Calculated properties

| Formula | Space group | Method | abs. cross section per particle volume (small sphere in water, 400–700 nm) [μm²/μm³] | abs. cross section per particle volume (small sphere in water, 700–1350 nm) [μm²/μm³] |
|---|---|---|---|---|
| intermetallic Zr3Ir2AuAl3 | #189 | r2SCAN meta-GGA | 13 | 3.8 |
| intermetallic CaMgAgZn | #216 | r2SCAN meta-GGA | 40 | 1.7 |
| intermetallic TiIrAl | #194 | r2SCAN meta-GGA | 16 | 4.0 |
| intermetallic CaLaNi4 | #216 | r2SCAN meta-GGA | 16 | 4.3 |
| calcium rhodium tin antimonide (Ca2Rh4Sn3Sb) | #115 | r2SCAN meta-GGA | 28 | 5.0 |
| barium rhodium germanide (Ba3Rh4Ge4) | #217 | r2SCAN meta-GGA | 19 | 7.9 |
| Y4Ga12Al | Im-3m | r2SCAN meta-GGA | 11 | 2.7 |
| intermetallic YbSn3 | #221 | r2SCAN meta-GGA | 9.2 | 1.8 |
| cesium tin chloride (Cs3Sn4Cl12) | #229 | r²SCAN+rVV10 | 4.3 | 2.6 |
| Ac2C2I | #15 | r²SCAN+rVV10 | 28 | 6.2 |
| LaPt3Ga4 | P4/mmm | r2SCAN meta-GGA | 24 | 3.7 |
| Pd2Si (palladium silicide) | #129 | r2SCAN meta-GGA | 17 | 4.3 |